{"compound": "Hf2Nb4In3C3", "space_group": "C2/c", "method": "r2SCAN", "total DOS at the Fermi energy calculated with SOC [per eV per atom]": 0.32}